Formula; Symmetry; System; Functional; Remark; Vertical emission energy if radiative (hole capture at charge 0) [eV]; Vertical photoionization energy (hole release from charge +1) [eV]
monoclinic HfO2; P21/c; Te on O's site, on the O site with 3 Hf neighbours at a mean 2.08 Å, net spin 1 μB at charge +1 and 0 μB at charge 0; HISS; "it has rearranged away from the named sites; one charge is never the lowest (negative U); the host also self-traps holes; such values missed their lab check"; 2.13; 4.38